Computed values

Formula	Symmetry	Case	Functional	Remark	Result
β-Ga2O3	C2/m, #12	Li_Ga-H_i, charge +1, spin 1, on the Ga site with 4 O at a mean 1.84 Å, about Cs symmetry, nucleus: Ga with 4 O at 1.83 to 1.86 Å, 3.26 Å from the atom with the most spin, mean of 2 alike	PBEsol on HSE06 geometries	the isotropic part lacks core polarization	isotropic hyperfine parameter a(⁶⁹Ga) -12.4 MHz; Ga-69 dipolar hyperfine constant A_dip (A∥ = A_iso + 2A_dip) 0.38 MHz
fourth transition state in the aqueous cleavage of the Si-Si bond of SiH3-SiH3 (a cluster model of silicon) by F⁻	-	1 further explicit water, etchant at 1 mol/L, associative path; at this point: H transfer	B3LYP-D4/C-PCM	-	Si–Si distance to the leaving group 4.298 Å; magnitude of the unstable-mode frequency 898 cm-1
HfO2/SiO2 on strained Si0.75Ge0.25(001) lattice-matched in plane to Si	-	added Br atom (bonded to 1 Si at 2.25 Å; 0.5 Å into the amorphous SiO2 from the Si0.75Ge0.25/SiO2 interface at the channel's upper face) at a Si dangling bond (backed by one Ge, one O and one Si) with added Br (charge 0; 0.2 Å into the Si0.75Ge0.25 from the Si0.75Ge0.25/SiO2 interface at the channel's upper face) in a stack	HSE06 ΔSCF	atoms' shifts narrowly missed their lab check; one small model of the interface; the alloy is an ordered stand-in	Br 3d5/2 core-level energy below the Si0.75Ge0.25 valence band maximum, with one-point calibration to experiment 68.83 eV
H_O in a-InHfO (In:Hf = 5:1)	-	mean over sites	DFT-r2SCAN	a learned potential made the glass; not checked against measurements; leaves out levels buried in the valence band, so may be too shallow; some of its traps are shallow in r2SCAN, and may ionise in a larger cell	occupied defect-state KS energy minus CBM energy, charge -1 -0.22 eV
dissociative electron capture by gaseous MoCl6 to give MoCl5⁻ and atomic chlorine	-	-	CCSD(T)//ωB97X-D3(BJ)	not checked against measurements; a large triples correction	thermodynamic threshold energy at 0 K -2.92 eV
BAs	F-43m, #216	decohesion between adjacent (110) planes, cut between atomic planes 1.69 Å apart, with B and As outermost on both sides	r2SCAN+rVV10 on r2SCAN geometries	not checked against measurements	relaxed cleavage energy (sum over both faces, 1×1 cell) 3.57 J/m^2; sum of the unrelaxed surface energies of the two cleavage faces (γ_1 + γ_2) 5.37 J/m^2; maximum traction under rigid separation (estimated at the r2SCAN peak-traction opening) 37.2 GPa
[Ga(C6H5N3)2(H2O)4]³⁺ dissolved in water	-	octahedral, singlet, ligand bound by 2 ring N, protonated at ring N ×2; ligand, in any protonation state: benzotriazole	B3LYP-D4/C-PCM with no outer waters	-	d(Ga–N_ring) 2.023 Å; shortest Ga–O_w bond distance 2.023 Å; maximum Ga–O distance to coordinated water 2.030 Å
additional gold atom in the amorphous Hf41Si11N48 matrix	-	relaxed from the largest voids, mean over sites	PBEsol on r2SCAN geometries	not checked against measurements; a learned potential made the glass	E_sol vs. bulk Au -0.09 eV
HfZrO4	Pc, #7	C_O-Y_Hf, polar orthorhombic phase, Hf and Zr in alternate (001) planes, charge +1, on the O site with 2 Zr at 2.04 to 2.16 Å and 1 Hf at 2.13 Å, atom: Y with 7 O at 2.15 to 3.00 Å, part of the defect	DFT-r2SCAN	-	QTAIM atomic charge of Y in the ground state 2.23 e
RuTi	Pm-3m	Cd migration by the vacancy mechanism, on Ru's site, paired with a vacancy of Ru	PBEsol on r2SCAN geometries	not checked against measurements	E_b(solute–vacancy), with E_b > 0 for attraction 0.09 eV
In-Ga-O in the amorphous phase (In:Ga at. ratio 1:5)	-	O atom (neighbours Ga at 1.85 Å (which has 4 O), Ga at 1.88 Å (4 O), Ga at 1.97 Å (4 O); 2.48 Å from the defect) at an O vacancy (charge +2; the missing O was bonded to 4 Ga; nearest metals Ga at 2.1 Å, Ga at 2.3 Å, Ga at 2.4 Å, Ga at 2.7 Å and Ga at 3.1 Å), 1 eV broadening, energy scale calibrated to ZnO's measured peak	r2SCAN with a full core hole	such values missed their lab check; a learned potential made the glass; includes a lasting rearrangement of the glass	onset energy of the oxygen K-edge NEXAFS spectrum at the 0.25 Mb level 532.76 eV; centre of gravity of the oxygen K-edge X-ray absorption spectrum over 528–548 eV 538.68 eV; O K-edge XAS peak position (1st of 4 peaks) 534.4 eV; O K-edge absorption peak energy (2nd of 4 peaks) 537.0 eV; O K-edge XANES peak position (peak 3 of 4) 541.0 eV; E_peak (O K-edge XAS, peak 4 of 4) 546.1 eV
a shorted capacitor of polar (Pca21) Hf0.5Zr0.5O2 (111) between Pt(111) electrodes	-	6 cation planes thick, ordered alloy, fcc Pt strained to fit the film, abrupt single-domain model, polarization counted from cubic fluorite, with Si in place of all the outermost cations at its top interface, polarized toward the top interface	r2SCAN+rVV10	not checked against measurements	bulk ⟨Δz⟩ (mean out-of-plane polar cation–anion offset) 0.17 Å
polar orthorhombic (Pca21) HfO2 with Ca on 6.25% of the cation sites and compensating vacancies on 3.12% of the O sites	-	clamped to the polar phase's (001) plane at +2% biaxial strain, in its own lowest orientation, one quasi-random Hf30Ca2O62 cell	DFT-PBEsol	not checked against measurements	calculated VBM–CBM gap (counting any defect levels) 3.63 eV
w-AlN	-	Mg_Al-Ti_Al, charge +1, spin 1/2, about Cs symmetry, nucleus: Al with 4 N at 1.89 Å, 2.87 Å from the atom with the most spin	PBEsol on HSE06 geometries	-	²⁷Al nuclear quadrupole coupling constant (NQCC) 1.43 MHz; integrated spin magnetization in the atom's Voronoi volume -0.003 electrons
reactant complex of the gas-phase insertion Co(tmeda)Cl2 + SiF2 → Co(SiClF2)(tmeda)Cl	-	quartet; tmeda: tetramethylethylenediamine	PW6B95-D3(BJ)//ωB97X-D3(BJ)	not checked against measurements	relative enthalpy at 298 K (vs. separated reactants) -59.2 kJ/mol
gas-phase ligand-exchange reaction WHCl5 + AlH3 → WH2Cl4 + AlH2Cl	-	-	CCSD(T)//ωB97X-D3(BJ)	not checked against measurements	molar reaction enthalpy Δ_rH at T = 298 K -138.3 kJ/mol
gas-phase dissociative electron attachment e⁻ + ScCp2Br → ScCpBr + Cp⁻	-	-	PBE0-D3(BJ)//ωB97X-D3(BJ)	not checked against measurements	thermodynamic threshold energy at 0 K 2.34 eV
W	Im-3m	ordered alloy with Os on 1 of 16 W sites, neutral W15Os cell of symmetry Pm-3m, in tension along [100], other stresses relaxed	DFT-r2SCAN	-	tensile Cauchy stress σ at a strain of 15% 28.0 GPa
MoSi2	I4/mmm	Pd on Mo's site, rich limits set by the pure elements or spontaneous vacancies, ignoring other compounds	optB86b-vdW on r2SCAN geometries	not checked against measurements; may not be converged with the cell's size	solution energy of Pd under Mo-rich conditions, relative to bulk Pd 2.03 eV; solution energy of Pd under Si-rich conditions, relative to bulk Pd 0.65 eV
Si0.5Ge0.5(100)-(2×1):Cl surface with one Cl bonded to each dimer atom	-	one impact of a neutral 35 eV Ar atom, incident along the normal, aimed at a point 0.1 Å from the highest Si atom, on a line that passes 0.64 Å from Cl 1.9 Å above the top and 0.10 Å from Si at the top, slab at 0 K	DFT-r2SCAN	not checked against measurements; the slab is thin for this impact; one trajectory, not a mean	residual energy change ΔE (relaxed slab and departed species at rest minus unperturbed slab and free projectile) 5.28 eV
amorphous Ga-Zn oxide (Ga:Zn = 2:1)	-	random atom, defect-free	r2SCAN ΔSCF	not checked against measurements; a learned potential made the glass	XPS binding-energy shift of O 1s from the oxygen average in the defect-free film (highest value among 64 sites) 0.75 eV; O 1s binding energy shift scatter (1σ, 64 sites) 0.45 eV; ΔBE(O 1s) vs. the defect-free film's O mean, avg. of the 30 sites bonded to 2 Ga + 1 Zn 0.01 eV; ΔBE(O 1s) vs. the defect-free film's O mean, avg. of the 4 sites bonded to 2 Ga + 2 Zn 0.08 eV; site-averaged O 1s CLS in 3-fold gallium coordination (18 sites, site BE minus mean O BE in the defect-free film) 0.43 eV; ΔBE(O 1s) vs. the defect-free film's O mean, avg. of the 7 sites bonded to 1 Ga + 2 Zn -0.67 eV
decomposition of chemisorbed or physisorbed SiH2I to surface-bound SiH2 and I on Co/Si-terminated CoSi2(110)	-	-	RPBE//rev-vdW-DF2	-	activation energy from the adsorbed reactant 0.13 eV
CH3OH/Rh(100)	-	-	optB88-vdW//rev-vdW-DF2	the same calculation in rev-vdW-DF2 missed its lab check on binding energies	harmonic-oscillator adsorption free energy at 10 Pa, 200 °C 0.44 eV; harmonic-oscillator adsorption free energy at 10 Pa, 300 °C 0.67 eV; harmonic-oscillator adsorption free energy at 10 Pa, 400 °C 0.89 eV
2H-WS2 (P63/mmc) with Cl on 1% of the S sites (3.7×10²⁰ cm⁻³)	-	bulk layered crystal, periodic array of neutral dopants, at the undoped r2SCAN+rVV10 lattice, site symmetry m, no spin-orbit coupling	r2SCAN on r2SCAN+rVV10 geometries	not checked against measurements; another form is close in energy, and other methods may prefer it	M_rms·V_cell for dopant scattering of electrons (q = 0.79 Å⁻¹, states 0.02 eV from E_c) 48 eV Å³
gaseous InMe2F	-	name: fluorodimethylindium	binary-encounter-Bethe (BEB) theory on G0W0 levels//ωB97X-D3(BJ)	not checked against measurements	total electron-impact ionization cross section at 100 eV 11.7 Å²; total electron-impact ionization cross section at 200 eV 9.80 Å²; total electron-impact ionization cross section at 500 eV 6.08 Å²; total electron-impact ionization cross section at 1000 eV 3.78 Å²
an extra In atom in amorphous Cu50Ta50	-	relaxed from the largest voids, mean over sites	DFT-r2SCAN	this method missed its lab check; a learned potential made the glass; single hops understate the barrier to diffusion	minimum single-hop barrier 1.11 eV
cubic diamond (C)	-	Cr_C defect, charge -1, spin 1/2, about D2d symmetry, nucleus: Cr with 12 C at 1.78 to 2.57 Å, part of the defect and with the most spin	PBEsol on HSE06 geometries	not checked against measurements	⁵³Cr quadrupole coupling constant -21.2 MHz
PtAl	P2_13, #198	N_i-v_Al	DFT-PBEsol	not checked against measurements; a lower pair with a displaced host atom isn't counted; only metastable, as the same atoms are lower as a pair	relative formation energy of N (most stable site = 0) under extreme Pt-rich conditions, at which a native defect forms at no energy cost 0.60 eV; relative formation energy of N (most stable site = 0) under extreme Al-rich conditions, at which a native defect forms at no energy cost 3.46 eV; defect formation energy relative to the lowest-energy N site, with chemical potentials halfway between their extremes 1.56 eV
aqueous Ti(OH)3-OTi(OH)3 + H2SO4 reaction (Ti–O cleavage, TiO2 cluster model)	-	3 further explicit waters, etchant at 1 mol/L, its parts already together, a path on which the metal first binds the new group	ωB97M-V/C-PCM//B3LYP-D4	this method missed its lab check; the metal has fewer neighbors than in many solids, so may react far more easily than its film; the metal may hold too few waters; ωB97M-V's barriers on metals are below measured ones; forms with a further bridge, which can be much lower, were left out	activation free energy at 25 °C (largest rise from the reactants or any earlier minimum) 39.7 kJ/mol; log10 of the per-bond transition state theory rate in s⁻¹ at 25 °C with 1 M preformed etchant complex 5.8
hexagonal La2O3	-	K_La defect	DD-RSH-CAM	r2SCAN misplaces the host's 4f levels; the host's gap may be too wide	E(0/−2) - E_VBM 1.96 eV; E_CBM - E(0/−2) 4.27 eV
Si2N2O	Cmc2_1, #36	Co_Si defect, charge +1, spin 3, about C1 symmetry, nucleus: Si with 1 O at 1.61 Å and 3 N at 1.71 to 1.75 Å, 3.09 Å from the atom with the most spin	DD-PBE0 on HSE06 geometries	-	integrated spin magnetization in the atom's Voronoi volume 0.007 electrons
bare C54-TiSi2(001)	-	O atom (bonded to 2 Si and Ti of the surface) of reacted SO2 (split into 2 × O (on Si and Ti) and S (on Si and Ti)), coverage 0.64 per nm²	PBEsol ΔSCF on r2SCAN+rVV10 geometries	not checked against measurements; the thin slab distorts; the surface is metastable, as it has a lower form; other products may be lower	O 1s BE shift (after adding the work function of the surface without adsorbates, reference: O attached to S in SO2 vapor) -4.66 eV